crystal & symmetry & theory & remark & result \\
\hline
hexagonal SrNiPdSi & P6$_{3}$mc & WC & - & N(E) within ~0.2 eV of E$_{F}$ 0.549 states/eV per atom; ΔE relative to R3m -1.82 meV atom⁻¹ \\
TaZnTl2 & P4/mmm & MACE-MPA-0 (machine-learned potential) & - & volume per atom 19.9 Å³/atom \\
Mn5Ga2Al & I4/mmm & HISS & not the ground state & magnetic moment 2.16 μ_B/atom \\
monoclinic CI$_{2}$OS & P2$_{1}$/c & rVV10 & - & d$_{avg}$ (I site to first-shell neighbours) 2.431 Å \\